DFT results

Q: What does r2SCAN ΔSCF give for O(N)-Sc(Al) in wurtzite aluminium nitride (charge -1, atom: Sc with 3 N at 2.06 to 2.21 Å and 1 O at 2.08 Å, part of the defect) (remark: such values missed their lab check, which had only other elements)?
A: The core-level Sc 2p binding-energy shift (relative to Sc on Al's site at charge 0) is -1.47 eV, the initial-state part of the Sc 2p shift (relative to Sc on Al's site at charge 0) is -0.70 eV and the final-state (screening) part of the Sc 2p shift (relative to Sc on Al's site at charge 0) is -0.77 eV.

Q: What does PBEsol ΔSCF on r2SCAN geometries give for Li(Ga)-Sc(Ga) in wurtzite gallium mononitride [P6_3mc] (charge -2, atom: Sc with 4 N at 1.98 to 2.12 Å, part of the defect) (remark: such values missed their lab check, which had only other elements)?
A: The core-level Sc 2p binding-energy shift (relative to Sc on Ga's site at charge 0) is -1.03 eV.

Task: estimate the PBEsol ΔSCF on r2SCAN geometries result for Sc(Si)-O(i) in 4H-carborundum (4H polytype, charge -1, on the Si site with 4 C at 1.88 to 1.89 Å and the C site with 4 Si at 1.89 Å, atom: Sc with 1 O at 2.00 Å and 5 C at 2.12 to 2.90 Å, part of the defect) (remark: such values missed their lab check, which had only other elements).
Answer: core-level Sc 2p binding-energy shift (relative to Sc on Si's site at charge -1) -0.30 eV

Task: estimate the PBEsol ΔSCF on r2SCAN geometries result for C(O)-Sc(Hf) in monoclinic hafnium(IV) oxide (charge +3, on the O site with 3 Hf at 2.04 to 2.14 Å, atom: Sc with 6 O at 2.00 to 2.31 Å and 1 C at 2.39 Å, part of the defect) (remark: such values missed their lab check, which had only other elements).
Answer: core-level Sc 2p binding-energy shift (relative to Sc on Hf's site at charge -1) 1.10 eV